HSE06 run on Ag1 Ga1 Se3 Zn1 (Cm, #8) finished: calculated minimum direct energy gap = 1.18 eV
r2SCAN run on As2 Mg1 Ni4 (P42/mnm, #136) finished: formation energy per atom = -0.32 eV/atom
a fit to the RPA's screening (on r2SCAN's bands) run on HP-Bi2O3 (P31c, #159) finished: inverse screening length = 1.31 Å⁻¹
r2SCAN run on Ca3 O9 Sc4 (R3, #146) finished: modulus of rigidity (G) = 62 GPa, Young's modulus = 162 GPa
r2SCAN+U+rVV10 run on double perovskite Ca2ScTaO6 finished: formation energy per atom = -3.59 eV/atom
HSE06+D3 run on Cd1 Hg2 S4 Zn1 (I-4, #82) finished: magnetic moment = 0.00 μB/atom
r2SCAN run on As4 Cd2 Pb1(001) (Pnma, #62) finished: work function = 4.74 eV
r2SCAN+rVV10 run on Ti3Cd (Pm-3m), no spin finished: volume per atom = 17.5 Å³ per atom
r2SCAN run on As4 Be1 Mg1 Si2 (I-4, #82) finished: B0 = 73 GPa
PBEsol run on C2 Ta1 U1(10-14) (R-3m, #166) finished: work function = 3.14 eV
HSE06 run on Cl6 Ni1 Sn1 (P-31c, #163) finished: calculated minimum direct energy gap = 4.13 eV, calculated band-gap energy (incl. SOC) = 4.12 eV
r2SCAN run on Mo2 P1 Ru1 (C2/m, #12) finished: formation energy per atom = -0.34 eV/atom
r2SCAN+rVV10 run on In2 S5 (C2/m, #12) finished: interlayer sliding barrier = 4.07 meV Å⁻², sliding barrier ΔE_slide (larger value if there are two inequivalent gaps) = 4.07 meV Å⁻²
r2SCAN+rVV10 run on B1 Nb2 (I4/mcm, #140) finished: formation energy per atom = -0.51 eV/atom
r2SCAN+rVV10 run on Al1 Cu2 La2 (P4/mbm, #127) finished: formation energy per atom = -0.25 eV/atom
RPBE run on Dy1 Mn6 Sn6(0001) (P6/mmm, #191) finished: H adsorption energy (RPBE) = -0.53 eV, N adsorption energy (RPBE) = -0.28 eV, DFT-RPBE ΔΔE_ads(H − N) = -0.254 eV
HSE06+D3 run on Ba1 I4 Pb1 (C2/m, #12) finished: formation energy per atom = -1.31 eV/atom
r2SCAN, harmonic run on Cu3 Pd4 Si1 (I4/mmm, #139) finished: frequency of the lowest-lying optic mode at the Brillouin-zone centre (r²SCAN, imaginary taken as negative) = 87 cm⁻¹, highest zone-centre mode frequency from r²SCAN, neglecting LO–TO splitting = 250 cm⁻¹, DFT (r2SCAN) frequency of the lowest-lying period-doubling lattice mode (imaginary taken as negative) = 47 cm⁻¹, largest-magnitude imaginary frequency in the r2SCAN phonon spectrum (shown as negative, 0 if none) = 0 cm⁻¹, r²SCAN maximum phonon frequency ω_max = 271 cm⁻¹, average phonon frequency ⟨ω⟩ calculated with r2SCAN = 163 cm⁻¹
r2SCAN run on Ga1 O6 Sb3 (Cmc21, #36) finished: formation energy per atom = -1.43 eV/atom
r2SCAN run on In1 P1 Sr1 (P4/nmm, #129) finished: calculated density = 4.44 g/cm3, ΔE vs. competing phases = 48 meV atom⁻¹, cohesive energy (E_coh) = 3.41 eV/atom, electronic DOS g(EF) = 0.20 per eV per atom
r2SCAN run on Al2 Pd5 U1(114) (I4/mmm, #139) finished: E_ads(H) from r2SCAN = -0.67 eV, ΔE_ads(CO) at the r²SCAN level = -1.437 eV, ΔE(H*) − ΔE(CO*) computed with r2SCAN = 0.77 eV
r2SCAN run on Al7 Cr1 F48 Sc8 (R-3, #148) (remark: the magnetic order is undecided) finished: highest magnetic moment on any atom = 2.38 μ_B, saturation magnetisation μ_0M_s = 0.04 T, energy of the lowest non-ferromagnetic order relative to the ferromagnetic state = 0.0 meV per magnetic atom
r2SCAN+rVV10 run on MgGa(HAsO4)(AsO4)·2H2O(10-2) (P21, #4) (remark: perhaps lowered by a distortion) finished: specific surface energy = 0.84 J/m^2
r2SCAN run on gersdorffite-P213 (NiAsS), (100) surface plane finished: r2SCAN molecular adsorption energy of NH3 = -0.66 eV
HSEsol run on As1 In3 Se3 (Cm, #8) finished: formation energy per atom = -0.54 eV/atom
the study of adsorption in HSE06+D4 (starting from r2SCAN's structures) run on Ag2 Cd1 Sn1 Te4(001) (I-42m, #121) finished: adsorption energy E_ads of CO calculated using HSE06 with the D4 dispersion correction = -0.16 eV
r2SCAN+rVV10 run on As3 In4 P1 (P-43m, #215), interstitial Pd atom (Pd_i) finished: binding energy (BE) of one additional Pd atom = -0.77 eV, ΔV on adding one Pd atom = 10.2 Å3, total magnetic moment of the cell with one extra Pd atom relative to the pristine cell = 0.00 μ_B
LDA run on V3B2 (P4/mbm) finished: calculated band gap Eg = 0.00 eV [lab value: band gap = 0 eV (metallic, no gap)]
r2SCAN run on Bi1 Ca1 Pd6 (P4/mmm, #123) finished: magnetic moment = 0.00 μB/atom
r2SCAN+rVV10 run on Ge2 Ta1 Th1(203) (Pnma, #62) finished: specific surface energy = 1.61 J/m^2
HSE06 run on La3AlSe6 (Cmc21) finished: calculated band gap Eg = 2.62 eV
r2SCAN run on Al4 Pt1 Si2 Tb2 (I4/mmm, #139) finished: B0 = 105 GPa